Computed values

- 4H-SiC (space group P63mc), Si on C's site next to interstitial O, 4H polytype, charge +1, spin 1/2, on the quasi-cubic site of C, about C1 symmetry, nucleus: C with 4 Si at 1.87 to 1.89 Å, 5.91 Å from the atom with the most spin: PBEsol on HSE06 geometries (remark: this charge is never the stable one) carbon-13 contact hyperfine coupling 16.9 MHz, ¹³C anisotropic hyperfine parameter b (A∥ = a + 2b) 2.57 MHz, integrated spin magnetization in the atom's Voronoi volume 0.027 electrons
- C (space group Fd-3m, #227), substitutional O adjacent to substitutional B (OC–BC), charge -2, spin 1/2, about C1 symmetry, nucleus: C with 4 C at 1.53 to 1.55 Å, 2.33 Å from the atom with the most spin, the higher in isotropic coupling's size of 2 such: PBEsol on HSE06 geometries carbon-13 contact hyperfine coupling 38.2 MHz, ¹³C anisotropic hyperfine parameter b (A∥ = a + 2b) 2.84 MHz, integrated spin magnetization in the atom's Voronoi volume 0.029 electrons